Simulation summary

1. CsNaCa6Ge2As2 [P2/m, monoclinic], face: (2 1 1): DFT-r2SCAN share of the equilibrium shape on {211} 0.0 %